First-principles data

Formula; Symmetry; System; Theory; Calculated band gap Eg [eV]
Sc2InN3; Immm; -; HSE06 hybrid DFT; 2.3
r-TiAl2; -; (001) surface, slab thickness = 12.1 Å; DFT (PBEsol); 0.0